First-principles data

transition-state theory on HSE06-D3(BJ)//r2SCAN+rVV10 run on OH-functionalized 4H-SiC(0001) with one group on each top-layer Si atom, reaction O-H* + HfCl4 → O-HfCl3* + HCl, 0.98 nm² supercell, gas pressure 10 Pa (remark: r2SCAN+rVV10 missed its lab check on sticking probabilities; an unconfirmed saddle; on the hexagonally stacked one of this polytype's two terraces; with estimated vibrations) finished: Arrhenius activation energy at 250 °C, relative to the adsorbed state = 0.40 eV, log10 of the first-order rate constant for reaction of the adsorbed species, in s⁻¹, at 250 °C = 10.1, log10 of the backward rate constant (s⁻¹) at 250 °C = 5.1, log10 of the probability of reaction per gas-surface collision at 250 °C = 0.0
r2SCAN+rVV10 run on (2×1)-O/Mo(110) with 1/2 ML of O at 3-fold sites, reaction aniline → NHPh* + H* (by N-H scission, on the surface's metal atoms), 1.12 nm² supercell finished: net Bader charge of the reacting Mo atom at the TS = 0.53 e, net Bader charge of the reacting N atom at the TS = -1.16 e, net Bader charge of the reacting H atom at the TS = 0.03 e
rev-vdW-DF2//r2SCAN+rVV10 run on AlMe3 adsorbed on fluorinated anatase TiO2(001), with 4.7 terminal F per nm², molecular adsorption, coverage 0.78 nm⁻² (remark: not checked against measurements; the real surface's reconstruction is left out; at best metastable, as a reacted form is lower in r2SCAN+rVV10) finished: adsorption energy relative to ½ Al2Me6 = -0.67 eV
hybrid DFT (HSE06) run on beta-Si3N4 [P6_3/m], C_{N}-Va_{N} associate, charge -1, spin 1/2, on the N site with 3 Si at a mean 1.73 Å and the N site with 3 Si at a mean 1.74 Å, about Cs symmetry, nucleus: Si with 2 N at 1.77 Å and 1 C at 1.78 Å, 3.0 Å from the atom with the most spin (remark: the isotropic part lacks core polarization) finished: isotropic ²⁹Si hyperfine parameter A_iso = -255 MHz, silicon-29 dipolar hyperfine coupling constant (A∥ − A_iso)/2 = -13.8 MHz
RPBE//rev-vdW-DF2 run on the reaction SiClN(CH3)2* → SiN(CH3)2* + Cl* on Si-terminated NiSi2(111) finished: intrinsic activation energy of the surface step, from the adsorbed reactant = 0.28 eV
DD-r2SCAN run on monoclinic ZnGaInO4 [P2/m], Au_{Ga} defect, cation-ordered cell, minimum-energy defect configuration for every charge state (remark: the supercell may bias an open shell's anisotropy; not checked against measurements) finished: minimum principal component of the elastic dipole tensor, charge state -1, Fermi level at the valence band maximum (positive for expansion) = 7.8 eV, P2 (principal elastic dipole components ordered P1 ≤ P2 ≤ P3, positive = expansive), q = -1, EF = E_VBM = 12.6 eV, highest principal component of the elastic dipole tensor, P_max (charge state -1, Fermi level at the valence band maximum, positive for expansion of the host) = 19.1 eV
r2SCAN+rVV10 run on polar orthorhombic (Pca21) HfO2 with Si on 6.25% of the cation sites, (111) film at -1% biaxial strain, one quasi-random Hf30Si2O64 cell finished: Z*(Si), mean = 4.24 e, Z*(Hf), mean = 5.18 e, Z*(O), mean = -2.56 e
RPBE on rescaled r2SCAN geometries run on cubic CoSi2 [Fm-3m], freestanding 0.75 nm (110) film, 4 atomic planes, ordered array of 5 H adatoms per nm² on the upper surface, at 300 K, current flow in the [1-10] direction (remark: not checked against measurements) finished: ballistic Landauer conductance per unit width at μ − EF = -0.2 eV = 5.97 G₀/nm, ballistic Landauer conductance per unit width at μ − EF = -0.1 eV = 6.76 G₀/nm, ballistic Landauer conductance per unit width at μ − EF = +0.1 eV = 5.81 G₀/nm, ballistic Landauer conductance per unit width at μ − EF = +0.2 eV = 4.28 G₀/nm
CCSD(T)//ωB97X-D3(BJ) run on gas-phase DI channel e⁻ + VO(NH2) → 2e⁻ + V(NH2)⁺ + O (remark: not checked against measurements; some of this molecule's thresholds have a large triples correction) finished: thermodynamic threshold energy at 0 K = 13.09 eV
PW6B95-D3(BJ)//ωB97X-D3(BJ) run on gas-phase reaction Al(CH3CH(CH3)O)(CH3)2 + cyclo[OSiH2OSiH2OSiH2] → Al(OSiH2OSiH2OSiH2CH3)(CH3CH(CH3)O)(CH3), second reactant: a molecular model of a siloxane ring of three Si; surface modeled: silica (remark: not checked against measurements) finished: activation enthalpy at 298 K relative to the separated reactants on the singlet surface = 20.2 kJ/mol
rev-vdW-DF2//r2SCAN+rVV10 run on wurtzite CoO(0001) with 5.7 bridging OH per nm² (a model of cobalt's native oxide), reaction [C6H5N]H* + Ru(EtCp)2 → [C6H5N]Ru(EtCp)* + EtCpH (Ru(EtCp)2 = bis(ethylcyclopentadienyl)ruthenium) at a full inhibitor layer of aniline (bound by aniline + OH* → C6H6N* + H2O; 3.6 per nm²), 1.40 nm² cell (remark: not checked against measurements; from a constrained structure, not a true saddle; this method nearly closes the oxide's gap) finished: TS energy relative to separated reactants = 4.86 eV, activation barrier from the adsorbed state = 5.47 eV
scalar-relativistic CCSD(T) run on an isolated pair of neutral C and Cr atoms, lowest electronic state found, relative to the separate atoms (remark: not checked against measurements) finished: two-body interaction energy at 0.1 Å separation = 10412.2 eV, two-body interaction energy at 0.125 Å separation = 7286.8 eV, two-body interaction energy at 0.15 Å separation = 5343.8 eV, two-body interaction energy at 0.2 Å separation = 3101.2 eV, two-body interaction energy at 0.25 Å separation = 1922.6 eV, two-body interaction energy at 0.3 Å separation = 1261.2 eV